Simulation summary

Calculations on thorium nitride iodide (P4/nmm, tetragonal) with r2SCAN, of the electrons alone, at long wavelengths yield a Δn of 0.276 and an index of refraction of 2.363. With r2SCAN, of the electrons alone, at long wavelengths, we obtain for K2UGeO6 (P4_2/m, tetragonal) a Δn of 0.002 and an index of refraction of 1.811. Calculations on defect chalcopyrite CdIn2Te4 (I-4) with r2SCAN, of the electrons alone, at long wavelengths yield a Δn of 0.008 and an index of refraction of 2.909. With r2SCAN, of the electrons alone, we obtain for RbTlP2Se6 (Imm2, orthorhombic) a Δn of 0.329 and an index of refraction of 2.537.